DFT results

| Crystal | Case | Method | Remark | Result |
|---|---|---|---|---|
| amorphous In-Ga-Zn oxide (In:Ga:Zn = 5:1:3) | O atom (neighbours Ga at 1.92 Å (which has 4 O), Zn at 2.04 Å (4 O), Zn at 2.16 Å (5 O), In at 2.25 Å (5 O); 2.76 Å from the defect) at an O vacancy holding one H (charge +1; as H on metal; the missing O was bonded to 2 In and 2 Zn; nearest metals Zn at 1.8 Å, In at 2.2 Å, In at 2.2 Å, Zn at 2.9 Å and Zn at 3.5 Å) | LAK ΔSCF on r2SCAN geometries | not checked against measurements; a learned potential made the glass; without the cell's charged background, about 0.2 eV higher per unit of positive charge | ΔBE(O 1s) relative to the O mean in the defect-free film 0.57 eV |
| W(110) (clean surface) | O atom (bonded to 3 W of the surface) of reacted SOCl2 (split into S (on W), O (on W) and 2 × Cl (on W)), coverage 0.88 per nm² | RPBE ΔSCF on r2SCAN+rVV10 geometries | not checked against measurements; other products may be lower | ΔBE(O 1s) vs. O bonded to S in SOCl2(g) (adsorbate-free surface work function Φ added) -3.74 eV |
| indium zinc oxide (amorphous, 1 In per 1 Zn) | O atom (neighbours Zn at 1.98 Å (which has 5 O), In at 2.07 Å (5 O), In at 2.20 Å (6 O); 2.72 Å from the defect) at interstitial H (charge -1; as H on metal; nearest metals Zn at 1.7 Å, Zn at 1.7 Å, Zn at 2.1 Å, In at 3.4 Å and Zn at 3.5 Å) | HSE06 ΔSCF on r2SCAN geometries | not checked against measurements; a learned potential made the glass; usually not the lowest form at this charge; includes a lasting rearrangement of the glass; without the cell's charged background, about 0.2 eV higher per unit of positive charge | ΔBE(O 1s) relative to the O mean in the defect-free film -1.03 eV |
| Al2O3 on InGaZnO4 (both amorphous) | O atom (bonded to 2 Al at 1.75 to 1.76 Å and 1 Ga at 1.94 Å; 3.9 Å from the defect's centre; 1.2 Å into the amorphous Al2O3 from the interface) at an O vacancy with 2 N in place of 2 O beside it (charge +2; 0.8 Å into the amorphous InGaZnO4 from the interface) in a stack | PBEsol ΔSCF on HSE06 geometries | atoms' shifts narrowly missed their lab check; one small model of the interface; includes a wider rearrangement of the stack | oxygen 1s binding energy minus its average over the interior of the amorphous Al2O3 lacking the defect 0.33 eV; ΔE_init(O 1s) relative to the mean binding energy inside defect-free a-Al2O3 0.63 eV; ΔBE(O 1s), final-state component, w.r.t. avg. BE inside defect-free a-Al2O3 -0.30 eV |
| gallium zinc oxide (amorphous, 5 Ga per 1 Zn) | O atom (neighbours Ga at 1.81 Å (which has 4 O), Ga at 1.83 Å (5 O), Zn at 2.12 Å (5 O); 2.91 Å from the defect) at an O vacancy holding one H (charge +1; as H on metal; the missing O was bonded to 3 Ga; nearest metals Ga at 1.7 Å, Ga at 2.7 Å, Ga at 2.8 Å, Ga at 3.1 Å and Ga at 3.4 Å) | LAK ΔSCF on r2SCAN geometries | not checked against measurements; a learned potential made the glass; without the cell's charged background, about 0.2 eV higher per unit of positive charge | ΔBE(O 1s) relative to the O mean in the defect-free film -0.44 eV |
| a-HfO2/ML-MoS2 | O atom (bonded to 3 Hf at 2.07 to 2.24 Å; 0.0 Å from the defect's centre; 1.5 Å into the amorphous HfO2 from the interface) at an O dangling bond (backed by three Hf) (charge -1; 1.5 Å into the amorphous HfO2 from the interface) in a stack | PBEsol ΔSCF on HSE06+D3(BJ) geometries | atoms' shifts narrowly missed their lab check; one small model of the interface | oxygen 1s binding energy minus its average over the interior of the amorphous HfO2 lacking the defect -1.16 eV; ΔE_init(O 1s) relative to the mean binding energy inside defect-free a-HfO2 -0.95 eV; ΔBE(O 1s), final-state component, w.r.t. avg. BE inside defect-free a-HfO2 -0.21 eV |
| non-crystalline In–Ga–Zn oxide with [In]:[Ga]:[Zn] = 4:2:3 | O atom (neighbours Ga at 1.94 Å (which has 3 O), Zn at 2.03 Å (4 O), In at 2.19 Å (5 O), In at 2.25 Å (6 O); 3.37 Å from the defect) at an O vacancy holding one H (charge -1; as H on metal; the missing O was bonded to 1 In, 1 Ga and 2 Zn; nearest metals Zn at 1.6 Å, Ga at 1.7 Å, Zn at 2.0 Å, In at 2.6 Å and Zn at 3.2 Å) | LAK ΔSCF on r2SCAN geometries | not checked against measurements; a learned potential made the glass; it may ionize in a larger cell; metals trap two of the electrons, and in HSE06 such forms are almost never as stable as charge +1; without the cell's charged background, about 0.2 eV higher per unit of positive charge | ΔBE(O 1s) relative to the O mean in the defect-free film 0.10 eV |
| non-crystalline In–Ga–Zn oxide with [In]:[Ga]:[Zn] = 2:1:3 | random atom, defect-free | LAK ΔSCF on r2SCAN geometries | not checked against measurements; a learned potential made the glass | average O 1s binding energy shift of the 5 O atoms coordinated by 2 In, 1 Ga and 1 Zn, with respect to the O average in the defect-free film 0.09 eV; ΔBE(O 1s) vs. the defect-free film's O mean, avg. of the 8 sites bonded to 2 In + 2 Zn -0.07 eV; ΔBE(O 1s) vs. the defect-free film's O mean, avg. of the 6 sites bonded to 3 In + 1 Zn -0.15 eV; average O 1s binding energy shift of the 4 O atoms coordinated by 1 In, 1 Ga and 1 Zn, with respect to the O average in the defect-free film 0.07 eV; average O 1s binding energy shift of the 11 O atoms coordinated by 1 In, 1 Ga and 2 Zn, with respect to the O average in the defect-free film 0.21 eV; ΔBE(O 1s) vs. the defect-free film's O mean, avg. of the 4 sites bonded to 1 In + 3 Zn -0.31 eV |
| amorphous Ga2O3 (a-Ga2O3) | O atom (neighbours Ga at 1.85 Å (which has 4 O), Ga at 1.94 Å (5 O), Ga at 2.05 Å (5 O); 2.5 Å from the defect) at an O vacancy (charge +2; the missing O was bonded to 3 Ga; nearest metals Ga at 2.2 Å, Ga at 2.5 Å, Ga at 2.5 Å, Ga at 3.0 Å and Ga at 3.6 Å) | LAK ΔSCF on r2SCAN geometries | not checked against measurements; a learned potential made the glass; without the cell's charged background, about 0.2 eV higher per unit of positive charge | ΔBE(O 1s) relative to the O mean in the defect-free film -0.62 eV |
| indium gallium oxide (amorphous, 2 In per 1 Ga) | O atom (neighbours In at 2.11 Å (which has 6 O), In at 2.18 Å (4 O), In at 2.24 Å (5 O), In at 2.52 Å (7 O); 3.46 Å from the defect) at an O vacancy holding one H (charge -1; as H on metal; the missing O was bonded to 2 In and 2 Ga; nearest metals In at 1.6 Å, In at 2.0 Å, Ga at 2.2 Å, Ga at 3.0 Å and Ga at 3.3 Å) | LAK ΔSCF on r2SCAN geometries | not checked against measurements; a learned potential made the glass; it may ionize in a larger cell; metals trap two of the electrons, and in HSE06 such forms are almost never as stable as charge +1; includes a lasting rearrangement of the glass; without the cell's charged background, about 0.2 eV higher per unit of positive charge | ΔBE(O 1s) relative to the O mean in the defect-free film -1.27 eV |
| amorphous Al2O3 on amorphous In3GaZn2O8 | O atom (bonded to 1 Ga at 1.84 Å, 1 Zn at 1.96 Å and 1 In at 2.05 Å; 1.5 Å from the defect's centre; 5.9 Å into the amorphous In3GaZn2O8 from the interface) at an O vacancy (charge 0; 6.8 Å into the amorphous In3GaZn2O8 from the interface) in a stack | r2SCAN ΔSCF on HSE06 geometries | atoms' shifts narrowly missed their lab check; one small model of the interface; includes a wider rearrangement of the stack; atoms move off their sites | oxygen 1s binding energy minus its average over the interior of the amorphous In3GaZn2O8 lacking the defect -0.02 eV |
| non-crystalline In–Ga–Zn oxide with [In]:[Ga]:[Zn] = 1:1:4 | O atom (of a hydroxyl; neighbours Zn at 2.05 Å (which has 4 O), Zn at 2.08 Å (4 O), In at 2.48 Å (5 O); H at 0.968 Å; 0.97 Å from the defect) at an O vacancy holding two H (charge +2; as one H on metal and a hydroxyl; the missing O was bonded to 1 In, 1 Ga and 2 Zn; nearest metals Ga at 1.9 Å, Zn at 2.0 Å, In at 2.6 Å, Ga at 3.3 Å and Zn at 3.5 Å) | HSE06 ΔSCF on r2SCAN geometries | a learned potential made the glass; the structure isn't a minimum in HSE06; without the cell's charged background, about 0.2 eV higher per unit of positive charge | ΔBE(O 1s) relative to the O mean in the defect-free film 1.99 eV |